First-principles data

Q: What does r²SCAN on r²SCAN+rVV10 geometries give for a free-standing (100) film of 6 cation layers cut from antipolar orthorhombic (Pbca) HfO2 (indexed on a 10.0 × 5.2 × 5.0 Å cell, 2×1 cell, bare) (remark: not checked against measurements)?
A: The surface energy (mean of both faces) is 1.95 J/m², the energy relative to the bulk monoclinic (P21/c) phase is 577.8 meV per cation, the energy of the crystal that it was cut from relative to the bulk monoclinic (P21/c) phase is 44.1 meV per cation and the magnitude of the difference between its faces' vacuum levels is 0.00 eV.